compound & symmetry & case & theory & remark & result \\
\hline
ordered Mg0.75Hg0.25S0.75Se0.25 & Amm2, #38 & on the lattice of Cd3HgS3Se & HSE06 hybrid DFT & - & theoretical lowest direct band-gap energy E_dir 2.234 eV; reciprocal of the direction-averaged inverse hole effective mass 0.530 mₑ \\
C12H8AuN5O3 & C2, #5 & +0.75% biaxial strain in the (001) plane & PET-OMat-S+D3(BJ) (machine-learned potential) & - & strain energy per atom 0.109 meV/atom; avg. in-plane stress (+ = tension) 0.220 GPa \\
TiCu3 & Pm-3m, #221 & - & DFT (PBEsol) & doubtful & C11 165.5 GPa \\
Zr2Pt3 & Cmcm, #63 & - & PET-MAD-S 1.6 (machine-learned potential) & - & E_f -1.13 eV/atom \\
RbCl2 & I4/mmm, #139 & +3% biaxial strain in the (110) plane & r2SCAN+D3(BJ) & - & reciprocal of the direction-averaged inverse hole effective mass 1.278 mₑ; strain energy per atom 4.980 meV/atom; avg. in-plane stress (+ = tension) 0.715 GPa \\
Mg2Hg4Se5S & P1 & - & vdW-DF & - & reciprocal of the direction-averaged inverse hole effective mass 0.119 mₑ \\
TaSnPtS6 & P3m1, #156 & - & HSE06 hybrid DFT & - & theoretical bandgap 0.00 eV \\
CuSn2Te3 & Immm & +2.4% uniaxial strain along [100] & r2SCAN meta-GGA & - & D(E) averaged from about 0.2 eV below to about 0.2 eV above EF 0.387 states/eV per atom; strain energy per atom 2.702 meV/atom; uniaxial stress (+ tensile, − compressive) 1.325 GPa \\
MnFe2Co4Pd2 & P3m1, #156 & - & r2SCAN meta-GGA & - & magnetic moment per atom 1.87 Bohr magnetons per atom \\
SrP6 & Fddd, #70 & at 2 GPa & MACE-MPA-0 (machine-learned potential) & doubtful: it relaxed to a cell whose proportions differ from the given one's by over 8% & V/N 20.8 Å³ per atom \\
Ti2Fe2Ir2SnAl & P-4m2, #115 & -1% uniaxial strain along [110] & HSE06 hybrid DFT & - & magnetic moment per atom 0.13 Bohr magnetons per atom \\
Ca2Co2Cu & Immm, #71 & spins parallel & HSE12s & - & theoretical bandgap 0.00 eV \\
ordered Mg0.5Zn0.5Se & P-6m2, #187 & +3% uniaxial strain along [0001], other dimensions held & PET-MAD-S 1.6+D3(BJ) (machine-learned potential) & without LO-TO splitting & ω_max(Γ) 324 cm-1 \\
RhNiAgRu3 & Amm2, #38 & - & r2SCAN meta-GGA & - & V/N 13.9 Å³ per atom \\
C6F4I2 & P2_1/c, #14 & - & rVV10 & - & reciprocal of the direction-averaged inverse hole effective mass 1.617 mₑ \\
Zr2VCo2Cu & P2_1/m, #11 & - & r2SCAN+rVV10 & - & D(E) averaged from about 0.4 eV below to about 0.4 eV above EF 0.983 states/eV per atom; energy relative to the ordered C2/m structure -15.27 meV/atom \\
BaSrCaFeSe6 & P42/mmc & - & r2SCAN meta-GGA & - & theoretical bandgap 0.00 eV \\
SrBrCl & Cmmm, #65 & - & r2SCAN meta-GGA & - & electron band mass 0.41 mₑ \\
BaCdTiSe4 & P2_1/m, #11 & -1% biaxial strain in the (100) plane & DFT (PBEsol) & doubtful & electron band mass 1.60 mₑ \\
Hg3Zn2S5 & Cm & - & HSE06 hybrid DFT & - & average nearest-neighbor distance at the 4-coordinate S site 2.482 angstrom \\
Ag2CoSnS4 & I-42m, #121 & - & MS-PBEl & - & theoretical bandgap 0.47 eV \\
Mg2In4AlZnSn4 & I222 & -0.5% biaxial strain in the (010) plane & PET-MAD-S 1.6 (machine-learned potential) & - & strain energy per atom 0.179 meV/atom; avg. in-plane stress (+ = tension) -0.241 GPa \\
La6In2N & Fm-3m, #225 & - & DFT (PBEsol) & - & D(E) averaged from about 0.2 eV below to about 0.2 eV above EF 0.931 states/eV per atom; GH 27.36 GPa; aggregate Young's modulus Y (VRH) 67.58 GPa; C11 77.80 GPa; C12 24.89 GPa; C44 27.98 GPa \\
ordered Al0.4Ga0.6As & Imm2, #44 & - & SG4 & - & E_f -0.31 eV/atom \\